We ran RPBE//r2SCAN+rVV10 on the etch step (*O)2SnF2 + HF(g) + H2O(g) → (*O)SnF3···*OH + H2O(g) (HF adding across the Sn-O back bond, with H2O as the proton's relay; once the site has reacted with 1 HF; Sn in place of the reacting Si atom; the site also has a dative bond to *OH) on α-cristobalite SiO2(101) with 4.9 single silanols per nm² (1.63 nm² cell) (remark: not checked against measurements; a lower adsorbed state, with the proton already passed, may exist) and found that its ΔE_ads of the co-adsorbed reactant pair (negative if favorable) is -0.53 eV.